Computed values

* CrMnCl3Br3 (space group R3, #146): rev-vdW-DF2 volume 24.3 Å³/atom
* GeTiO3 (space group P4mm, #99): MACE-MPA-0 (machine-learned potential) volume 13.5 Å³/atom